DFT results

ordered KAl0.5In0.5O2 (#10) by LDA → formation energy from the elements -2.21 eV atom⁻¹
Ag2InY3 (#164) by LDA → formation energy from the elements -0.44 eV atom⁻¹